Simulation summary

Crystal  Symmetry  Functional  Density of states within about 0.2 eV of the Fermi level [states/eV per atom]  Mean Fermi velocity [10⁵ m/s]  Drude plasma energy (mean over directions) [eV]  Drude plasma energy (in the basal plane) [eV]  Drude plasma energy (along c) [eV]  Resistivity times mean free path, ρλ (mean over directions) [10⁻¹⁶ Ω m²]
Ru2GeSn  P4/mmm  PBEsol  0.220  5.968  5.072  5.231  4.737  16.05